With r2SCAN+SOC, we obtain for a Zr_Au center in alpha-AuTi (substituted fraction x = 1/16) (remark: doubtful: it includes the strain energy of another functional's geometry) an energy of substitution of 1.41 eV.
With AM05, we obtain for a Pt_Ir center in AlCuIrTi (space group F-43m, #216) (substituted fraction x = 1/8) (remark: doubtful: it includes the strain energy of another functional's geometry) an energy of substitution of -0.32 eV.
Calculations on a Ti_W center in bismuth tungstate (Bi2WO6) (space group Aea2, #41) (substituted fraction x = 1/4) with PET-OMAD-S (machine-learned potential) yield an energy of substitution of 1.02 eV.
Calculations on Co substituting for Ni in Sc2Ni2O7 (space group Fd-3m) (1 in 8) with N12 (remark: doubtful: it includes the strain energy of another functional's geometry) yield an energy of substitution of -0.54 eV.